Calculated properties

formula; symmetry; theory; remark; average volume per atom [Å³ per atom]
Fe7Pb; I4/mmm, no. 139; HSE06; doubtful: it relaxed to a cell whose proportions differ from the given one's by over 8%; 14.0